Calculations on B₄PN₃ (P4̄3m) with revPBE (remark: doubtful: it includes the strain energy of another functional's geometry) yield an energy of mixing ΔE_mix (reference states: BN and BP, both in space group F4̄3m) of 479.4 meV/atom. With DFT (r2SCAN), we obtain for B₂PN (P4̄m2) an energy of mixing ΔE_mix (reference states: BN and BP, both in space group F4̄3m) of 564.0 meV/atom.